## Rb2H2SeO2Cl4 [Cmc21], neutral H vacancy (site 1 of 2), 44-atom cell, from the pure elements
DFT (LDA) results
remark: doubtful: it includes the strain energy of another functional's geometry
formation energy: 3.37 eV

## FeAl₂B₂ [No. 127], neutral B_Fe defect, 40-atom simulation cell, with respect to the elemental phases
DFT (r2SCAN) results
remark: doubtful: it includes the strain energy of another functional's geometry
formation energy: 2.68 eV

## LaTa₂N₄ [No. 63], neutral V_N defect (next to 2 Ta), 42-atom simulation cell, with respect to the elemental phases
optPBE-vdW results
remark: doubtful: it includes the strain energy of another functional's geometry
formation energy: 3.08 eV

## TiNbWN₃ [No. 156], neutral Nb_W defect, 24-atom simulation cell, with respect to the elemental phases
hybrid DFT (HSE06) results
remark: doubtful: it includes the strain energy of another functional's geometry
formation energy: -2.23 eV

## WRh₆Sn [No. 123], neutral V_W defect, 32-atom simulation cell, with respect to the elemental phases
DFT (r2SCAN) results
formation energy: 3.77 eV

## CoAu₂CuSn₄ [No. 156], neutral V_Au defect (next to 1 Au, 1 Cu and 6 Sn), 32-atom simulation cell, with respect to the elemental phases
r2SCAN+SOC results
remark: doubtful: it includes the strain energy of another functional's geometry
formation energy: 0.85 eV

## Zr₃S₄Te₂ [No. 156], neutral V_Zr defect (site 3 of 3), 36-atom simulation cell, with respect to the elemental phases
rev-vdW-DF2 results
remark: doubtful: it includes the strain energy of another functional's geometry
formation energy: 4.75 eV

## AgCu₄Zn₈ [No. 12], neutral Ag_Cu defect, 26-atom simulation cell, with respect to the elemental phases
hybrid DFT (HSE06) results
remark: doubtful: it includes the strain energy of another functional's geometry
formation energy: 0.75 eV